An Al-for-Si substitution (Al_Si) in Cu₂HgSiSe₄ [I4̄, #82] (substitution level 1/4) was studied in SevenNet-l3i5 (machine-learned potential), where its substitution energy equals -1.12 eV.